low-density non-crystalline InGaZnO₄ (mass density 5.53 g/cm³), O atom (neighbours In at 2.05 Å (which has 5 O), In at 2.05 Å (4 O), In at 2.19 Å (6 O); 3.08 Å from the defect) at an O vacancy holding one H (charge 0; as H on metal; the missing O was bonded to 2 In and 1 Zn; nearest metals In at 1.9 Å, In at 2.3 Å, Zn at 2.4 Å, In at 3.2 Å and Zn at 3.3 Å) by LAK on r2SCAN geometries (remark: not checked against measurements; a learned potential made the glass; this form is never the stable one in HSE06) => isotropic hyperfine interaction constant of the ¹⁷O nucleus -38.1 MHz, oxygen-17 principal hyperfine parameter A of smallest magnitude -22.7 MHz, principal ¹⁷O HFCC (middle in magnitude) -23.7 MHz, largest-magnitude principal component of the oxygen-17 hyperfine interaction -67.9 MHz